First-principles data

Q: What does DFT (PBEsol) give for MgZnO2 in No. 8?
A: The B0 is 133 GPa.